Calculated properties

Q: What does HSE06 hybrid DFT give for wurtzite-structure AlN containing 8.33 at.% lithium and 8.33 at.% phosphorus relative to total cations (stress-free, one quasi-random Al40Li4P4N48 cell, single domain) (remark: not checked against measurements)?
A: The C11 is 354 GPa, the C12 is 124 GPa, the C13 is 101 GPa, the C33 is 290 GPa and the C44 is 111 GPa.

Q: What does ωB97M-V/C-PCM//B3LYP-D4 give for aqueous Si-N scission with F⁻ as the etching species (Si(CH₃)₃-NHSiH₃ cluster for SiCN) (3 further explicit waters, etchant at 1 mol/L, direct path with no adduct) (remark: this method missed its lab check)?
A: The G(reactant complex) − G(separated reactants) at 25 °C is 37.8 kJ/mol, the G(TS) − G(separated reactants) at 25 °C for forming Si-F, breaking Si-N and transferring H is 112.2 kJ/mol and the G(product complex) − G(separated reactants) at 25 °C is 75.1 kJ/mol.

Q: What does r2SCAN meta-GGA give for the recoil ejection of SiH2 from the surface of Si₀.₅Ge₀.₅(100)-(2×1):H surface (initially one H per dimer atom) with HCl added at a coverage of 1.6 nm⁻² (kick along the outward normal to the group SiH2 as a whole, which has 1 Si-Si and 1 Si-Ge bonds to the surface and whose Si lies 1.87 Å below the highest atom, 1.22 nm² cell at 0 K) (remark: not checked against measurements)?
A: The energy cost of removing a neutral SiH₂ group with both fragment and surface held rigid is 4.91 eV.

Task: estimate the ωB97M-V//PBE0-D3(BJ) result for the gas-phase reaction Sn(dmamp)2 + HF → SnF(dmamp) + Hdmamp (dmamp: 1-dimethylamino-2-methyl-2-propoxo) (remark: not checked against measurements; the saddle lies below the separated products; the reactants first form a complex; the barrier from the reactants' complex may be much higher).
Answer: one-step enthalpic barrier at 298 K, measured from the isolated reactants -31.3 kJ/mol, one-step free-energy barrier at T = 298 K and p = 1 bar, measured from the isolated reactants 13 kJ/mol, one-step free-energy barrier at T = 500 K and p = 1 bar, measured from the isolated reactants 45 kJ/mol and one-step free-energy barrier at T = 700 K and p = 1 bar, measured from the isolated reactants 77 kJ/mol

Q: What does HISS give for oxygen vacancy with 2 incorporated hydrogen atoms near the interface of monoclinic HfO₂(001) on amorphous SiO₂ (0.5 Å into the monoclinic HfO2 from interface 2) (remark: one site in one model; the passivant doesn't stay bonded at the defect; a nearby site is lower; a lower state of another sort isn't counted; includes a wider rearrangement of the stack; the same calculation in HSE06 missed its lab check)?
A: The ε(+4/+2) − E_VBM (monoclinic HfO₂) is 2.70 eV.

Task: estimate the PBEsol on HSE06 geometries result for an Al atom occupying a Si lattice site in low quartz (SiO₂) (charge +1, spin 1, about C2 symmetry, nucleus: Si with 4 O at 1.59 to 1.69 Å, 1.69 Å from the atom with the most spin, mean of 2 alike) (remark: HSE06, which gave the structure, may spread the hole too far; the isotropic part lacks core polarization).
Answer: isotropic part of the ²⁹Si hyperfine tensor 10.4 MHz and axial component b of the ²⁹Si hyperfine tensor (A∥ = a + 2b) 0.13 MHz

Task: estimate the r2SCAN-D4//PBE0-D3(BJ) result for the gas-phase reaction ScPh3 → ScPh2 + Ph (remark: not checked against measurements).
Answer: bond dissociation enthalpy at 298 K 325.8 kJ/mol

Task: estimate the RPBE on r2SCAN+rVV10 geometries result for Cr single atom + V_S(top) in free-standing 1T-PtS₂ monolayer (remark: not checked against measurements; from below, a trap on the path costs more to leave; assumes that the spin changes freely).
Answer: E_a for penetration of the sheet from above, from the landing site 1.94 eV and out-of-plane diffusion barrier across the sheet from the bottom side, from the landing site 1.86 eV

Q: What does r2SCAN+rVV10 give for dicarbonyl(methylcyclopentadienyl)(nitrosyl)molybdenum adsorbed on a full inhibitor layer of butanethiol (bound by BuSH → C4H9* + S* + ½ H2; 2.7 per nm²), less one molecule per cell, on bare W(110) (1.48 nm² cell)?
A: The shortest H–W distance between the molecule and the surface (H in the molecule, W in the surface) is 2.63 Å, the elevation of the precursor's Mo above the highest non-hydrogen atom of the undisturbed layer is 0.9 Å and the net Bader charge on the adsorbed molecule is -0.07 e.

Task: estimate the transition-state theory on HSE06-D3(BJ)//r2SCAN+rVV10 result for the reaction O-H* + MoCl5 → O-MoCl4* + HCl at a full inhibitor layer of acetic acid (bound by AcOH + OH* → C2H3O2* + H2O; 5.4 per nm²) on amorphous Al₂O₃ film surface with an areal OH density of 7.2/nm² (1.11 nm² cell, gas at 10 Pa) (remark: not checked against measurements; a higher saddle may lie on the way; a product has no bond to the surface, and might desorb; a surface atom is drawn up, over an unknown barrier; an unconfirmed saddle; one patch of a glass that a learned potential made; other bonds change too; the reference layer relaxed to a lower form; the slab has a lower form; with estimated vibrations).
Answer: log10 of the reverse rate constant in s⁻¹ at 400 °C 3.6

Task: estimate the r2SCAN meta-GGA result for a Zn atom (bonded to 4 O; 2.98 Å from the defect) at interstitial H (charge -1; as a hydroxyl; nearest metals Ga at 2.3 Å, In at 2.6 Å, Zn at 3.0 Å, Ga at 3.1 Å and In at 3.1 Å) in a-InGaZnO₄ at a low density of 4.75 g/cm³ (remark: such values missed their lab check; a learned potential made the glass; metals trap two of the electrons, and in HSE06 such forms are almost never as stable as charge +1).
Answer: nuclear quadrupole coupling constant C_Q of ⁶⁷Zn -17.0 MHz and EFG tensor asymmetry 0.29

Task: estimate the r2SCAN+rVV10 result for the reaction N-H* + HfCp(NMe2)3 → N-Hf(C5H5)(NMe2)2* + HNMe2 (HfCp(NMe2)3 = (cyclopentadienyl)tris(dimethylamido)hafnium) at a full inhibitor layer of butylamine (bound by BuNH2 → C4H11N*; 1.7 per nm²), less one molecule per cell, on amorphous Si₃N₄ with surface densities of 4.3 NH₂ and 4.3 NH per nm² (1.16 nm² cell) (remark: one patch of a glass that a learned potential made; the slab has a lower form).
Answer: smaller reactive H-N separation at the transition state 1.29 Å, longer active H-N distance in the transition state 1.32 Å, smaller reactive Hf-N separation at the transition state 2.29 Å and longer active Hf-N distance in the transition state 2.35 Å

Task: estimate the ωB97M(2)//PBE0-D3(BJ) result for the gas-phase reaction InH2(NEtMe) → InH + HNEtMe (remark: not checked against measurements).
Answer: enthalpy change of the reaction at 298 K 24.9 kJ/mol

Q: What does harmonic transition-state theory on r2SCAN+rVV10//rev-vdW-DF2 give for the reaction AlH3(N(CH3)3)* → AlH2(N(CH3)3)* + H* on Al-terminated θ-CuAl2(001) precovered with 1.1 acac per nm² (1.83 nm² cell, acac: acetylacetonate) (remark: the same calculation in rev-vdW-DF2 missed its lab check on clean surfaces' barriers; may be too fast, as any rise to the separated fragments isn't counted)?
A: The log10 k_f(200 °C) in s⁻¹ is 8.3, the log10 k_f(300 °C) in s⁻¹ is 9.2, the log10 k_f(400 °C) in s⁻¹ is 9.9 and the log₁₀ of the reaction probability per gas-surface collision at 300 °C, without blocking by the layer is 0.0.

Task: estimate the rev-vdW-DF2//r2SCAN+rVV10 result for BF3 adsorbed on amorphous HfO2 with 6.7 OH per nm² (coverage 0.84 per nm², intact) (remark: not checked against measurements; one small patch, and a learned potential made the glass; a bond of the surface opens).
Answer: E_ads (negative for stable adsorption) -1.72 eV

Task: estimate the PBE0-D3(BJ) result for gaseous IrF5.
Answer: energy of the quintet relative to the triplet 16.7 kJ/mol and E_BS − E_T (broken-symmetry singlet vs triplet) 26.5 kJ/mol

Q: What does DD-PBE0 on HSE06 geometries give for interstitial Ge in diamond-cubic Ge [Fd-3m] (at the measured lattice, charge +1, spin 1/2, about Cs symmetry, nucleus: Ge with 5 Ge at 2.41 to 2.82 Å, 5.13 Å from the atom with the most spin) (remark: this charge is never the stable one)?
A: The local spin population from Voronoi analysis is 0.042 electrons.

Task: estimate the PBEsol with spin–orbit coupling + Landauer transport result for the Σ3 (112)[1-10] symmetric tilt grain boundary in fcc Au (remark: the same calculation in r2SCAN missed its lab check).
Answer: RA product 0.226 fΩ m², mean reflection coefficient for electrons 16.3 % and Landauer–Büttiker conductance per unit area 0.7236 ×10¹⁵ S/m²

Task: estimate the HSE06-D3//r2SCAN+rVV10 result for SiF2 adsorbed on a free monolayer of MoS2 (coverage 0.72 per nm², intact) (remark: not checked against measurements).
Answer: E_ads (negative for stable adsorption) -0.51 eV

Task: estimate the PBE0-D3(BJ)/SMD//B3LYP-D4 result for Si(OH)₂F–OSiH₃ + H₃O⁺(aq) (Si–O acid hydrolysis, SiO₂ cluster model) (1 further explicit water, etchant at 1 mol/L, associative path) (remark: this method missed its lab check; a structure keeps a stray imaginary mode; with so few waters the separated reactants lie too high, so the etchant seems too reactive).
Answer: G_rel of transition state 2 (H transfer and Si–O bond rupture, 25 °C, zero at the isolated reactants) 84.8 kJ/mol

Q: What does LAK on r2SCAN geometries give for a Ga atom (neighbours O at 1.82, 1.84 and 1.84 Å; nearest metal Zn at 2.88 Å; 1.71 Å from the defect) with the most spin in its sphere at an O vacancy (charge +1; the missing O was bonded to 1 Ga and 3 Zn; nearest metals Ga at 1.7 Å, Zn at 1.9 Å, Zn at 2.2 Å, Zn at 2.7 Å and Zn at 3.3 Å) in gallium zinc oxide (amorphous, 1 Ga per 5 Zn) (remark: a learned potential made the glass; the structure isn't a minimum in HSE06; this form is never the stable one in HSE06)?
A: The s-orbital spin population in the atom's PAW sphere is 0.025 electrons, the p contribution to the atom's net spin in its projector augmented-wave (PAW) sphere is 0.058 electrons and the d spin density integrated over the atom's PAW sphere is 0.017 electrons.

Q: What does RPBE on r2SCAN geometries give for Pt on Ta's site in amorphous Ta36Si14N50 (mean over sites) (remark: not checked against measurements; a learned potential made the glass; the glass settled further at some sites; only 1 site gave a value)?
A: The formation energy of the substitutional atom, bulk Pt and Ta references is 1.34 eV.

Task: estimate the r2SCAN-D4//ωB97X-D3(BJ) result for the gas-phase dissociative ionization e⁻ + IrCp(N2) → IrCp⁺ + N2 + 2 e⁻ (remark: not checked against measurements).
Answer: reaction threshold energy from thermochemistry at 0 K 8.45 eV

Task: estimate the CCSD(T)//ωB97X-D3(BJ) result for dissociative ionization of gaseous GaH₂(OH) into GaH(OH) + H⁺ + 2 e⁻ by electron impact (remark: not checked against measurements).
Answer: reaction threshold energy from thermochemistry at 0 K 16.99 eV

Q: What does ωB97X-D3(BJ) give for the TS of the protolysis RuF₅(g) + N₂H₄(g) → Ru(NH₂NH)F₄(g) + HF(g) (quartet path)?
A: The forming H–F bond length is 1.06 Å and the MBO of the forming H–F bond is 0.66.

Q: What does PBE0-D3(BJ) on r2SCAN+rVV10 geometries give for the reaction Si-N + NH3 → Si-NH2 + H-N of one molecule with one Si-N bond in amorphous SiCN:H dielectric whose H atomic fraction is 21% (represented by Si₄₆N₃₂C₂₆H₂₈) (at one 1.79 Å bond picked for a low transition state and for a low product, with the attacked Si bonded to 1 H and 3 N, and the leaving N to 3 Si at angles of 89° and 120° to the bond) (remark: the same calculation in r2SCAN+rVV10 missed its lab check on reaction energies; the glass is a bond-switching model; this glass's gap and easiest reactions may be those of defects; the molecule falls apart with next to no barrier)?
A: The reaction energy ΔE referenced to the isolated molecule and the bare glass, negative if favorable is -1.21 eV.

Task: estimate the r2SCAN meta-GGA result for S trapped at a vacancy of Al in NiAl [Pm-3m] (S next to 8 Ni and 6 Al) (remark: not checked against measurements; the lone vacancy reconstructs, with one Ni atom moved from its own site to a site of Al).
Answer: vacancy trapping energy of interstitial sulfur neglecting zero-point energy (positive when trapping is favorable) 3.79 eV and vacancy trapping energy of interstitial sulfur with zero-point correction (positive when trapping is favorable) 3.85 eV

Task: estimate the r2SCAN-D4//ωB97X-D3(BJ) result for gaseous Rh(OAc) (name: (acetato)rhodium) (remark: the singlet is spin-contaminated, so the true gap may differ much).
Answer: electronic energy of the singlet state with respect to the triplet state 0.33 eV

Q: What does r2SCAN with half a core hole give for an O atom (of a hydroxyl; neighbours Ga at 1.85 Å (which has 4 O), Ga at 1.94 Å (5 O); H at 1.008 Å; 1.01 Å from the defect) at interstitial H (charge +1; as a hydroxyl; nearest metals Ga at 2.2 Å, Ga at 2.3 Å, Ga at 2.6 Å, Ga at 2.9 Å and Ga at 2.9 Å) in a-Ga₂O₃ (1 eV broadening, energy scale calibrated to ZnO's measured peak) (remark: such values missed their lab check; a learned potential made the glass; includes a lasting rearrangement of the glass)?
A: The X-ray absorption onset E_onset at the O K edge (0.25 Mb criterion) is 534.01 eV, the absorption-weighted mean photon energy ⟨E⟩ at the O K edge from 528 to 548 eV is 540.85 eV, the X-ray absorption peak energy E_p (O K edge, 1st of 2 peaks) is 537.6 eV and the position of the 2nd of 2 oxygen K-edge absorption peaks is 541.4 eV.

Q: What does rev-vdW-DF2 give for TiCpCl adsorbed on Si-terminated TiSi(210) (axes b < c < a)?
A: The net atoms-in-molecules (AIM) charge of the adsorbate is 0.13 e, the change in work function due to adsorption of one adsorbate per 0.97 nm² is -0.58 eV and the highest-frequency harmonic mode of the adsorbate is 3152 cm^-1.

Q: What does r2SCAN + a Boltzmann size-effect model give for Heusler MgNi2In [Fm-3m] ((001) top surface, current along [110], single crystal with fully diffuse surfaces) (remark: not checked against measurements; its bulk resistivity comes from a calculation that missed its lab check)?
A: The thin-film resistivity at 295 K and 5 nm thickness is 15.6 micro-ohm cm, the thin-film resistivity at 295 K and 10 nm thickness is 11.5 micro-ohm cm and the thin-film resistivity at 295 K and 20 nm thickness is 9.02 micro-ohm cm.

Task: estimate the r2SCAN+rVV10 result for rutile TiO2 with 1 Al for Ti and 1 V for Ti in 16 formula units (lowest arrangement found, stress-free, space group Cm) (remark: not checked against measurements).
Answer: ECN of V 4.8, greatest distance of any V atom from its ideal site 0.19 Å, average bond length d_av of Al 1.909 Å, min. Al bond length 1.887 Å, ECN of Al 6 and greatest distance of any Al atom from its ideal site 0.06 Å